1. trigonal Sc<sub>3</sub>HfSn<sub>2</sub>C<sub>2</sub> [P3m1], point defect Sc<sub>Hf</sub><sup>×</sup>, 32-atom supercell, referenced to the pure elements: optB88-vdW (remark: doubtful: it includes the strain energy of another functional's geometry) formation enthalpy 0.19 eV